With r²SCAN+rVV10, we obtain for FrIBr₆ in C2/m a mh* at 24° from [101] of 0.36 m_0, an effective mass of holes in the b direction of 0.63 m_0 and a mh* at 4° from [101̄] of 3.7 m_0.
With r2SCAN, we obtain for HfPd₉Cu₂ in P4/mmm a number of electrons in occupied 5d states per Hf atom of 2.7, an EF-referenced center of mass of the occupied Hf 5d partial DOS of -3.32 eV, a number of electrons in occupied 4d states per Pd atom of 9.3, an EF-referenced center of mass of the occupied Pd 4d partial DOS of -2.79 eV, a number of electrons in occupied 3d states per Cu atom of 9.8 and an EF-referenced center of mass of the occupied Cu 3d partial DOS of -2.13 eV.
Calculations on BaGaF₆ in R3̄m with r2SCAN yield a hyperbolic bandwidth of 0.56 eV and an average imaginary part of the interband relative permittivity (800–2500 nm) of 2.2.
With r²SCAN+U, we obtain for Ni₂GaGeO₆ in R3 a theoretical band gap of 0.00 eV.
With r²SCAN+rVV10, we obtain for thallium hexachloroosmate in C2/m an electron effective mass m* of 3.80 m_0.
Calculations on Sr₂BiZrO₆ in P2₁/c with r2SCAN yield a number of electrons in occupied 6s states per Bi atom of 1.4, an EF-referenced center of mass of the occupied Bi 6s partial DOS of -9.14 eV, a number of electrons in occupied 6p states per Bi atom of 1.2, an EF-referenced center of mass of the occupied Bi 6p partial DOS of -5.22 eV, a number of electrons in occupied 4d states per Zr atom of 1.9 and an EF-referenced center of mass of the occupied Zr 4d partial DOS of -4.22 eV.
With r²SCAN+rVV10, we obtain for Ba₂AgAuSb₂ in P6̄m2 an average volume per atom of 30.9 Å3/atom.
Calculations on Rb₂CeCu₂Se₄ in C2/m with r²SCAN+rVV10 yield a ΔE(VB1–VB2) of 0.23 eV.